Computed values

formula  space group  system  functional  remark  result  lab value
AgSb$_2$AlTe$_5$  P3m1  Zn replacing Al, 1 of 4 replaced  rev-vdW-DF2  -  substitutional energy 0.30 eV  -
InScN$_2$ (010) surface  Pna2$_1$  d$_{slab}$ = 10.6 Å  DFT (PBE)  -  ionization energy 4.47 eV  -
low cristobalite (SiO$_2$)  -  (001) facet, d$_{slab}$ = 8.8 Å  DFT (PBE)  -  ionization energy 8.07 eV  SiO2 (amorphous): ionisation energy = 9.4 eV
Ta$_4$MnS$_8$  P6$_3$/mmc  -  DFT (PBE)  doubtful  near-Fermi-level density of states (DOS, window half-width ≈ 0.4 eV) 0.357 states/eV per atom; DOS spin polarization near E$_F$ 27.56 %  -
In$_3$AlN$_4$  Pmmm  -  PBEsol0  -  calculated bandgap 1.93 eV  -
Sc$_5$InN$_6$ (010) surface  C2/m  d$_{slab}$ = 14.5 Å  optB88-vdW  -  ionization energy 3.94 eV  -
Ge$_2$Sb$_2$Te$_5$ (010) surface  Cm  d$_{slab}$ = 6.0 Å  PBE+rVV10L  doubtful: it includes the strain energy of another functional's geometry  surface energy σ 0.24 J/m2  -
SnSiO4  C2221  -  SevenNet-l3i5 (machine-learned potential)  -  shear modulus (VRH average) 15.95 GPa; E$_{Hill}$ 29.36 GPa  -
GaAlN2  Cm  (010) surface, 4.8 Å film  PBE+D3  doubtful: it includes the strain energy of another functional's geometry  surface energy σ 2.43 J/m2  -
Mg$_2$GeSiO$_6$  R3  -  PBE0@PBE  -  calculated largest spacing between adjacent energy levels near the Fermi level 7.301 eV; calculated energy separation between the highest filled and lowest empty states 7.301 eV  -
Mg3ZnO4  R-3m  (11-20) surface, 4.5 Å film  PBE+D3(BJ)  -  ionization energy 3.94 eV  -
SnBiSbTe4  R3m  sheet, 2 layers  r2SCAN+rVV10  doubtful  E$_{vac}$ − E$_{CBM}$ 4.36 eV  -
InGa2Sb3  Imm2  (100) surface, 8.8 Å film  DFT (PBEsol)  -  ionization energy 4.55 eV  -
Cr6CdGe  Pm-3  neutral Ge-on-Cd antisite, 32-atom cell  DFT (PBE)  -  near-Fermi-level density of states (DOS, window half-width ≈ 0.4 eV) 0.766 states/eV per atom  -
InAl$_3$As$_4$ (010) surface  Cm  d$_{slab}$ = 4.1 Å  DFT (PBE)  -  ionization energy 5.40 eV  -
TiSnS$_2$Se$_2$  P2/m  2D form, 1-layer  DFT-LDA  -  near-Fermi-level density of states (DOS, window half-width ≈ 0.2 eV) 0.177 states/eV per atom  -
Mg2AlNbO6  R3  neutral Al vacancy, 40-atom cell, from the pure elements  DFT-LDA  -  E$_{form}$ 12.23 eV  -
Zn$_2$Ge$_2$AsP$_3$  C2  -  SevenNet-l3i5 (machine-learned potential)  -  E$_{form}$ -0.21 eV/atom  -
calcite-type InBO3  R-3c  N substituting for O, 1 in 24  DFT (r2SCAN)  -  cell spin magnetic moment 1 Bohr magnetons; maximum local spin moment 0.452 Bohr magnetons  -
HfZr$_3$O$_8$  P-4m2  Y replacing Zr (site 2 of 2), 1 of 12 replaced  vdW-DF-cx  doubtful: it includes the strain energy of another functional's geometry  substitutional energy 2.12 eV  -
zinc-blende CdSe  F-43m  (110) surface, 6.5 Å film  HSE06@PBE  -  calculated E$_g$ (direct) 2.274 eV  bulk CdSe (sphalerite, F-43m): band gap = 1.7 eV (300 K, direct)
Zn$_2$BVAs$_4$  I-4  Si replacing B, 1 of 4 replaced  DFT (PBEsol)  -  cell spin magnetic moment 0.926 Bohr magnetons; maximum local spin moment 0.301 Bohr magnetons  -
ferroelectric LiTaO$_3$ (11-20) surface  R3c  d$_{slab}$ = 10.4 Å  r2SCAN+rVV10  -  ionization energy 7.25 eV  -
TiSnSSe$_3$  Pm  2D form, 2-layer stack  r2SCAN+rVV10  doubtful  WF 5.98 eV  -